DFT results

- bare W(110), reaction [C3H5O]* + MoCl5 → Cl* + [C3H5O]MoCl4 at a full inhibitor layer of acetone (bound by acetone → C3H5O* + ½ H2; 4.7 per nm²), 1.48 nm² cell: r2SCAN+rVV10 net Bader charge of the reacting W atom at the TS 0.24 e, net Bader charge of the reacting O atom at the TS -1.19 e, net Bader charge of the reacting Mo atom at the TS 1.87 e, net Bader charge of the reacting Cl atom at the TS -0.63 e
- a-WO3 with 4.1 OH/nm² (W native oxide model), reaction C4H10O3P* + H2 → BuPO3H2 + H* at a full inhibitor layer of butylphosphonic acid (bound by BuPO3H2 + OH* → PC4H10O3* + H2O; 1.4 per nm²), 1.46 nm² supercell: r2SCAN+rVV10 (remark: one patch of a glass that a learned potential made) net Bader charge of the reacting W atom at the TS 3.10 e